Simulation summary

With B3LYP-D4/C-PCM, we obtain for the intermediate in the aqueous cleavage of the Hf-N bond of Hf(NH2)3-NHHf(NH2)3 (a cluster model of a nitrogen-rich nitride of Hf) by F⁻ (3 further explicit waters, etchant at 1 mol/L, a path on which the metal first binds the new group; at this point: with the bond whole and a new group other than water on the metal) a Hf-N distance (bond to the leaving group) of 2.352 Å. With PBE0-D3(BJ), we obtain for gaseous Hf(NMe2)3(OEt) a Hf-N distance (centre to ligand) of 2.032 Å, a Hf-O distance (centre to ligand) of 1.931 Å, an intrinsic atomic orbital charge on the central Hf of 1.41 e and a Bader charge on the central Hf of 2.50 e. With B3LYP-D4/C-PCM, we obtain for the third intermediate in the aqueous cleavage of the Hf-N bond of Hf(NH2)3-NHHf(NH2)3 (a cluster model of a nitrogen-rich nitride of Hf) by HF2⁻ (3 further explicit waters, etchant at 1 mol/L, a path on which the metal first binds the new group; at this point: with the bond whole and a new group other than water on the metal) a Hf-N distance (bond to the leaving group) of 2.313 Å. Calculations on the gas-phase reaction HfCpCl3 + Si(NH2)(OSiH3)3 → Hf(NH2)CpCl2 + SiCl(OSiH3)3 (second reactant: a molecular model of an amino group on oxide; surface modeled: silicon oxynitride) with ωB97X-D3(BJ) yield a Hf-N distance (new bond in the first product) of 2.02 Å, a Hf-N Mayer bond order (new bond in the first product) of 1.19, a Hirshfeld charge on the Hf in the first product of 0.59 e, a Si-Cl distance (new bond in the second product) of 2.06 Å, a Si-Cl Mayer bond order (new bond in the second product) of 1.12 and a Hirshfeld charge on the Si at the reaction site in the second product of 0.57 e. With B3LYP-D4/C-PCM, we obtain for the fourth transition state in the aqueous cleavage of the Hf-N bond of Hf(NH2)3-NHHf(NH2)3 (a cluster model of a nitrogen-rich nitride of Hf) by HF2⁻ (3 further explicit waters, etchant at 1 mol/L, a path on which the metal first binds the new group; at this point: Hf-N breaks) a Hf-N distance (bond to the leaving group) of 3.439 Å and a magnitude of the imaginary frequency of 52 cm-1. With ωB97X-D3(BJ), we obtain for gaseous Hf(NH2)2 (name: diamidohafnium) a Hf-N distance (center to ligand) of 2.005 Å and a N-Hf-N angle of 132 degrees. Calculations on the gas-phase reaction HfI4 + Si(NH2)(OSiH3)3 → Hf(NHSi(OSiH3)3)I3 + HI (second reactant: a molecular model of an amino group on oxide; surface modeled: silicon oxynitride) with ωB97X-D3(BJ) (remark: the new group bends back onto the metal, which a surface may not allow) yield a Hf-N distance (new bond in the first product) of 2.04 Å, a Hf-N Mayer bond order (new bond in the first product) of 1.07 and a Hirshfeld charge on the Hf in the first product of 0.50 e. Calculations on gaseous Hf(NEtMe)2⁻ (doublet, anion of: bis(ethylmethylamido)hafnium) with ωB97X-D3(BJ) (remark: more diffuse functions might bind the anion more) yield a Hf-N distance (center to ligand) of 2.108 Å and a N-Hf-N angle of 133 degrees. With PBE0-D3(BJ), we obtain for gaseous Hf(NHMe)(OMe)3 a Hf-N distance (centre to ligand) of 2.032 Å, a Hf-O distance (centre to ligand) of 1.915 Å, an intrinsic atomic orbital charge on the central Hf of 1.54 e and a Bader charge on the central Hf of 2.63 e. Calculations on the intermediate in the aqueous cleavage of the Hf-N bond of Hf(OH)3-NH2 (a cluster model of the oxidised surface of a nitride of Hf) by HF with H3O⁺ (3 further explicit waters, etchant at 1 mol/L, its parts already together, a path on which the metal first binds the new group; at this point: with the bond whole and a new group other than water on the metal) with B3LYP-D4/C-PCM yield a Hf-N distance (bond to the leaving group) of 2.378 Å, a Hf-F distance (new bond) of 1.985 Å and an angle between the new bond and the bond to the leaving group of 84 degrees. With ωB97X-D3(BJ), we obtain for gaseous Hf(NHMe)(OMe)3⁺ (doublet, cation of: trimethoxo(methylamido)hafnium) a Hf-N distance of 2.267 Å, a Hf-O distance (center to ligand) of 1.897 Å, a smallest N-Hf-O angle of 102 degrees, a largest N-Hf-O angle of 104 degrees, a smallest O-Hf-O angle of 114 degrees and a largest O-Hf-O angle of 116 degrees. Calculations on the first transition state in the aqueous cleavage of the Hf-N bond of Hf(NH2)3-NHHf(NH2)3 (a cluster model of a nitrogen-rich nitride of Hf) by H3PO4 (3 further explicit waters, etchant at 1 mol/L, a path on which the metal first binds the new group; at this point: Hf-O forms) with B3LYP-D4/C-PCM yield a Hf-N distance (bond to the leaving group) of 2.098 Å, a magnitude of the imaginary frequency of 58 cm-1, a Hf-O distance (forming bond) of 3.478 Å and an angle between the forming bond and the bond to the leaving group of 83 degrees. Calculations on gaseous Hf(NH2)3⁻ (singlet, anion of: triamidohafnium) with ωB97X-D3(BJ) yield a Hf-N distance (center to ligand) of 2.074 Å, a smallest N-Hf-N angle of 114 degrees and a largest N-Hf-N angle of 127 degrees. Calculations on gaseous Hf(NMe2)2 with PBE0-D3(BJ) yield a Hf-N distance (centre to ligand) of 1.986 Å, an intrinsic atomic orbital charge on the central Hf of 0.54 e and a Bader charge on the central Hf of 1.22 e. With ωB97X-D3(BJ), we obtain for the transition state of the gas-phase reaction Hf(N(CH3)2)3Cp + SiH3OH → Hf(N(CH3)2)2(OSiH3)Cp + HN(CH3)2 (singlet path; second reactant: a molecular model of a lone silanol, in its smallest model; surface modeled: silica) a Hf-N distance (breaking bond) of 2.14 Å, a Hf-N Mayer bond order (breaking bond) of 0.78, a H-O distance (breaking bond) of 1.01 Å, a H-O Mayer bond order (breaking bond) of 0.78, a Hf-O distance (forming bond) of 2.70 Å and a Hf-O Mayer bond order (forming bond) of 0.25. Calculations on the transition state of the gas-phase reaction Hf(N(CH3)2)4 + SiH3NHSiH3 → Hf(N(SiH3)2)(N(CH3)2)3 + HN(CH3)2 (singlet path; second reactant: a molecular model of an imide bridge; surface modeled: silicon nitride) with ωB97X-D3(BJ) yield a Hf-N distance (breaking bond) of 2.22 Å, a Hf-N Mayer bond order (breaking bond) of 0.66, a H-N distance (breaking bond) of 1.20 Å, a H-N Mayer bond order (breaking bond) of 0.52, a Hf-N distance (forming bond) of 2.41 Å and a Hf-N Mayer bond order (forming bond) of 0.39.